Calculations on the reaction Al* + 2 Zn(CH3)2(g) → [2 Zn in Al's place, with 1 CH3 adsorbed]* + Al(CH3)3(g) at a top Al atom (originally bonded to 3 O) on clean (0001)-oriented α-Al₂O₃ slab (1.37 nm² cell) with ωB97M-V//r2SCAN+rVV10 (remark: not checked against measurements) yield a ΔE_conv of 1.17 eV.

With rev-vdW-DF2//r2SCAN+rVV10, we obtain for the reaction Co* + WCl6(g) → [1 W in Co's place, with 4 Cl adsorbed]* + CoCl2(g) at a top Co atom (originally bonded to 5 O) on bare CoO(100) (1.42 nm² cell) (remark: not checked against measurements; its electronic state is in doubt) a ΔE_conv of -3.89 eV.

With ωB97M-V//r2SCAN+rVV10, we obtain for the reaction Y* + 2 Zn(CH3)2(g) → [2 Zn in Y's place, with 1 CH3 adsorbed]* + Y(CH3)3(g) at a top Y atom (originally bonded to 5 O) on Y₂O₃ (bixbyite), (111) surface, no adsorbates (1.94 nm² cell) (remark: not checked against measurements) a ΔE_conv of 4.89 eV.